Formula; Symmetry; Method; g(EF) [per eV per atom]
tetragonal NiPd9Cu2; P4/mmm, tetragonal; r2SCAN; 1.06